Formula & Theory & Shortest bond from adsorbate Ru to surface Ru [Å] & Minimum adsorbate–surface C–Ru distance [Å] & Minimum adsorbate–surface O–Ru distance [Å] & Length of the longest Ru-C bond within the adsorbed species [Å] & Longest carbon-carbon bond length in the adsorbate [Å] & C-O bond length of the adsorbed species [Å] \\
\hline
Ru(CH3)Cp(CO)2 adsorbed on Ru(0001) & rev-vdW-DF2 & 2.79 & 2.10 & 2.15 & 2.37 & 1.45 & 1.26 \\